{"compound": "TiP on top of 6H-SiC(000-1)", "method": "r²SCAN with HSE06 band edges", "remark": "this method failed its lab check", "Schottky barrier height for electrons [eV]": 1.50, "Schottky barrier height for holes [eV]": 1.41}
{"compound": "interface between CuAu(101) and corundum-structured Al2O3(11−20)", "method": "r²SCAN+rVV10 with HSE06 band edges", "Schottky barrier height for electrons [eV]": 3.51}
{"compound": "Y5Si3 on Si(001), with segregated Zr", "method": "r²SCAN", "interfacial energy σ [J m⁻²]": 0.15}
{"compound": "Ta3B4 on top of Si(001)", "method": "r²SCAN with HSE06 band edges", "remark": "this method failed its lab check", "Schottky barrier height for electrons [eV]": 0.47, "Schottky barrier height for holes [eV]": 0.65}
{"compound": "Pbcn Mo2C(111) on P63/mmc Sr(10-10)", "method": "r²SCAN+rVV10", "W_sep [J m⁻²]": 2.22, "shortest nearest-neighbor distance across the interface [Å]": 2.57, "contact potential difference (CPD) [eV]": 1.60}
{"compound": "AgMg(110) on LaScO3(001) (orthorhombic perovskite structure)", "method": "r²SCAN+rVV10", "metal–substrate distance [Å]": 1.99}
{"compound": "Si0.03125Ge0.96875/GaAs0.375P0.375Sb0.25 on Ge(110)", "method": "HSE06 + spin-orbit coupling", "remark": "this method failed a lab check: barrier for electrons", "conduction band lineup (GaAs0.375P0.375Sb0.25 measured from Si0.03125Ge0.96875) [eV]": 0.243}
{"compound": "P-3m1 Ag2BaS2(0001) on Pnma MoO3(100)", "method": "r²SCAN+rVV10 with HSE06 band edges", "valence band lineup (Ag2BaS2 measured from MoO3) [eV]": 2.57, "conduction band lineup (Ag2BaS2 measured from MoO3) [eV]": 1.35}
{"compound": "interface between Na(110) and GaN(10−10)", "method": "r²SCAN+rVV10 with HSE06 band edges", "Schottky barrier height for electrons [eV]": 0.98}
{"compound": "Ag(111)/PbI2 monolayer contact", "method": "r²SCAN+rVV10", "energy per unit area to separate the interface into unrelaxed slabs [J m⁻²]": 0.398, "interlayer spacing at the contact [Å]": 2.979, "contact work function [eV]": 4.371, "E_vac(with sheet) − E_vac(without sheet) [eV]": -0.507}
{"compound": "ZrGa on top of diamond(001)", "method": "r²SCAN", "interfacial energy σ [J m⁻²]": 3.74}
{"compound": "NdHg(100) on a TeO2(100) substrate", "method": "r²SCAN+rVV10", "shortest nearest-neighbor distance across the interface [Å]": 2.20, "interface dipole potential step ΔV [eV]": -0.05}
{"compound": "β-Ga2O3/β-(AlxGa1−x)2O3 (x = 0.375) heterostructure, pseudomorphic on β-Al0.75In0.25GaO3(001)", "method": "a dielectric-dependent hybrid + spin-orbit coupling", "conduction band lineup (β-Al0.75Ga1.25O3 measured from β-Ga2O3) [eV]": 0.632, "calculated Eg(β-Ga2O3) [eV]": 5.039, "calculated Eg(β-Al0.75Ga1.25O3) [eV]": 5.711}
{"compound": "Fm-3m YB12(110) on C2/c Nb2O5(100)", "method": "r²SCAN+rVV10 with HSE06 band edges", "remark": "this method failed a lab check: a barrier's change between two metals on one substrate", "Schottky barrier height for electrons [eV]": 0.27, "Schottky barrier height for holes [eV]": 3.84}
{"compound": "Cr3Ge on top of GaSb(110)", "method": "r²SCAN", "interfacial energy σ [J m⁻²]": 1.58}
{"compound": "SrTiO3(100)/Ta2O5(110) heterojunction", "method": "r²SCAN+rVV10 with HSE06 band edges", "valence band lineup (SrTiO3 measured from Ta2O5) [eV]": 0.30, "conduction band lineup (SrTiO3 measured from Ta2O5) [eV]": -1.05}